At the r2SCAN+rVV10 level, monoclinic Ag<sub>2</sub>PbIrCl<sub>8</sub> in P2/m, No. 10 shows a layer thickness between outermost nuclei of 3.04 Å, a layer spacing in the crystal of 5.43 Å and a shortest contact between layers of 3.47 Å.
According to r2SCAN+rVV10, monoclinic Cu(H<sub>2</sub>PO<sub>2</sub>)<sub>2</sub> in P2<sub>1</sub>/c, No. 14 has a layer thickness between outermost nuclei of 6.07 Å, a layer strain when freed of 0.0 %, a layer spacing in the crystal of 6.98 Å and a shortest contact between layers of 2.51 Å.
At the r2SCAN+rVV10 level, orthorhombic AcTeI in Pmmn, No. 59 shows a layer thickness between outermost nuclei of 7.28 Å, a layer spacing in the crystal of 8.76 Å and a shortest contact between layers of 4.27 Å.
According to r2SCAN+rVV10, monoclinic C<sub>6</sub>H<sub>4</sub>Cl<sub>2</sub>N<sub>2</sub>NiO in P2/c, No. 13 has a layer thickness between outermost nuclei of 11.00 Å, a layer spacing in the crystal of 8.86 Å and a shortest contact between layers of 2.34 Å.